RPA on RPBE's orbitals, for r2SCAN's lowest face gives Mg2Ni3Al2 in No. 139 a surface energy γ (RPA) of 0.90 J/m².

a hydrogen-like model (on r2SCAN+rVV10's band mass) gives La on Ba's site in Ba3SnO in P63/mmc (remark: a hydrogen-like estimate) an E_C − E_D for the La donor of 0.00 eV and a depth of the deepest CTL from the closest band edge of 0.00 eV.

r2SCAN+rVV10 gives BCTSe in No. 152 a calculated energy band gap of 0.43 eV. In experiments on BaCu2SnSe4 (orthorhombic, Ama2), the band gap is 1.72 eV.

r2SCAN+U+rVV10 predicts that the (10-17) surface of AgFe(CO3)(SeO3) in No. 146 has a surface formation energy of 0.53 J/m².

r2SCAN gives ordered Ge0.5Si0.5 in No. 4 an incompressibility of 84 GPa.

r2SCAN+D3 predicts that HgCdZn(SH)S2Cl (001) in No. 11 has a semilocal IP of 7.10 eV and a semilocal EA of 5.30 eV.

r2SCAN predicts that TaSbO5 in P21/c has an enthalpy of formation of -2.25 eV/atom.

r2SCAN+U predicts that ScIrMo6O16 in Immm has an incompressibility of 240 GPa.